{"compound": "gaseous ZnCl(OSiH3)", "system": "name: chloro(siloxo)zinc", "method": "ωB97M-V//ωB97X-D3(BJ)", "Zn-centred 4s character of the orbital holding the additional electron in the structurally relaxed anion [%]": 59, "Cl-centred 3p character of the orbital holding the additional electron in the structurally relaxed anion [%]": 12, "O-centred 2p character of the orbital holding the additional electron in the structurally relaxed anion [%]": 5, "excess-electron orbital weight outside the occupied free-atom shells (relaxed anion) [%]": 18, "r.m.s. radius of the attached electron's orbital in the geometry-optimised anion [Å]": 2.0}
{"compound": "gaseous Zn(OH)", "system": "name: hydroxozinc", "method": "ωB97M-V//ωB97X-D3(BJ)", "Zn-centred 4s character of the orbital holding the additional electron in the structurally relaxed anion [%]": 68, "O-centred 2p character of the orbital holding the additional electron in the structurally relaxed anion [%]": 18, "excess-electron orbital weight outside the occupied free-atom shells (relaxed anion) [%]": 11, "r.m.s. radius of the attached electron's orbital in the geometry-optimised anion [Å]": 2.1}
{"compound": "gaseous ZnCp", "system": "name: (cyclopentadienyl)zinc", "method": "ωB97M-V//ωB97X-D3(BJ)", "Zn-centred 4s character of the orbital holding the additional electron in the structurally relaxed anion [%]": 92, "C-centred 2p character of the orbital holding the additional electron in the structurally relaxed anion [%]": 5, "r.m.s. radius of the attached electron's orbital in the geometry-optimised anion [Å]": 1.9}
{"compound": "gaseous ZnEt", "system": "name: ethylzinc", "method": "ωB97M-V//ωB97X-D3(BJ)", "Zn-centred 4s character of the orbital holding the additional electron in the structurally relaxed anion [%]": 46, "C-centred 2p character of the orbital holding the additional electron in the structurally relaxed anion [%]": 27, "C-centred 2s character of the orbital holding the additional electron in the structurally relaxed anion [%]": 6, "excess-electron orbital weight outside the occupied free-atom shells (relaxed anion) [%]": 18, "r.m.s. radius of the attached electron's orbital in the geometry-optimised anion [Å]": 2.4}
{"compound": "gaseous Zn(CH2SiMe3)Cl", "system": "name: chloro(trimethylsilylmethyl)zinc", "method": "ωB97M-V//ωB97X-D3(BJ)", "Zn-centred 4s character of the orbital holding the additional electron in the structurally relaxed anion [%]": 48, "C-centred 2p character of the orbital holding the additional electron in the structurally relaxed anion [%]": 13, "Cl-centred 3p character of the orbital holding the additional electron in the structurally relaxed anion [%]": 7, "C-centred 2s character of the orbital holding the additional electron in the structurally relaxed anion [%]": 4, "excess-electron orbital weight outside the occupied free-atom shells (relaxed anion) [%]": 25, "r.m.s. radius of the attached electron's orbital in the geometry-optimised anion [Å]": 2.3}
{"compound": "gaseous ZnMe(OEt)", "system": "name: ethoxo(methyl)zinc", "method": "ωB97M-V//ωB97X-D3(BJ)", "remark": "the ion is at best metastable", "Zn-centred 4s character of the orbital holding the additional electron in the structurally relaxed anion [%]": 41, "C-centred 2p character of the orbital holding the additional electron in the structurally relaxed anion [%]": 11, "O-centred 2p character of the orbital holding the additional electron in the structurally relaxed anion [%]": 5, "C-centred 2s character of the orbital holding the additional electron in the structurally relaxed anion [%]": 5, "excess-electron orbital weight outside the occupied free-atom shells (relaxed anion) [%]": 35, "r.m.s. radius of the attached electron's orbital in the geometry-optimised anion [Å]": 2.5}
{"compound": "gaseous ZnI", "system": "name: zinc monoiodide", "method": "ωB97M-V//ωB97X-D3(BJ)", "Zn-centred 4s character of the orbital holding the additional electron in the structurally relaxed anion [%]": 50, "I-centred 5p character of the orbital holding the additional electron in the structurally relaxed anion [%]": 44, "excess-electron orbital weight outside the occupied free-atom shells (relaxed anion) [%]": 5, "r.m.s. radius of the attached electron's orbital in the geometry-optimised anion [Å]": 2.5}
{"compound": "gaseous ZnCl(dmp)", "system": "name: chloro(3-dimethylaminopropyl)zinc", "method": "ωB97M-V//ωB97X-D3(BJ)", "remark": "the ion is at best metastable", "Zn-centred 4s character of the orbital holding the additional electron in the structurally relaxed anion [%]": 44, "C-centred 2p character of the orbital holding the additional electron in the structurally relaxed anion [%]": 11, "Cl-centred 3p character of the orbital holding the additional electron in the structurally relaxed anion [%]": 5, "C-centred 2s character of the orbital holding the additional electron in the structurally relaxed anion [%]": 5, "excess-electron orbital weight outside the occupied free-atom shells (relaxed anion) [%]": 31, "r.m.s. radius of the attached electron's orbital in the geometry-optimised anion [Å]": 2.4}